DFT results

MACE-MPA-0 (machine-learned potential) predicts that BiGdS3 in #8 has a bulk modulus of 27 GPa.
DFT (PBEsol) gives CMoTi in #109 a bulk modulus of 210 GPa.
SevenNet-l3i5 (machine-learned potential) predicts that AuSbTa6 in #115 has a bulk modulus of 190 GPa.
MACE-MPA-0 (machine-learned potential) gives MgPt2Ti2 in #127 a bulk modulus of 141 GPa.
DFT (r2SCAN) gives CaO8P2Zr in #12 a bulk modulus of 71 GPa.
SevenNet-0 (machine-learned potential) gives BaCa3Cu2Pt6 in #160 a bulk modulus of 115 GPa.
Stillinger-Weber (force field) predicts that CdHg2S3SeZn in #6 has a bulk modulus of 65 GPa.
MACE-MPA-0 (machine-learned potential) gives TaW3N4 in C2 a bulk modulus of 345 GPa.
DFT (PBEsol) gives Ir9ScTi2 in #123 a bulk modulus of 306 GPa.
DFT (r2SCAN) predicts that BaLaSb in #139 has a bulk modulus of 34 GPa.
DFT (PBEsol) gives Mo3Ti4 in #8 a bulk modulus of 166 GPa.
hybrid DFT (HSE06) gives Ir3RhY2 in #166 a bulk modulus of 205 GPa.